Simulation summary

| compound | space group | theory | elastic constant C11 [GPa] | elastic constant C12 [GPa] | elastic constant C13 [GPa] | elastic constant C22 [GPa] | elastic constant C23 [GPa] | elastic constant C33 [GPa] |
|---|---|---|---|---|---|---|---|---|
| Ca6As3P | P21/c | r2SCAN+rVV10 | 73.5 | 32.7 | 26.1 | 96.1 | 30.5 | 52.2 |
| Li2 Ni1 O2 | Immm | r2SCAN+U | 341 | 35.0 | 71.2 | 153 | 63.1 | 197 |